Calculated properties

formula & symmetry & theory & enthalpy of formation [eV per atom] \\
\hline
AuCu$_{4}$InSn$_{2}$ & No. 25 & DFT (r2SCAN) & 0.1 \\